Computed values

a-InGaZnO₄ at a low density of 5.24 g/cm³, Ga atom (bonded to 4 O; 2.91 Å from the defect) at an O vacancy holding one H (charge -1; as H on metal; the missing O was bonded to 2 Ga and 1 Zn; nearest metals Zn at 1.5 Å, Ga at 1.7 Å, Ga at 2.1 Å, In at 3.3 Å and In at 3.8 Å) by r²SCAN (remark: such values missed their lab check; a learned potential made the glass; metals trap two of the electrons, and in HSE06 such forms are almost never as stable as charge +1) → gallium-71 quadrupolar coupling C_Q -17.1 MHz, quadrupole asymmetry parameter η 0.64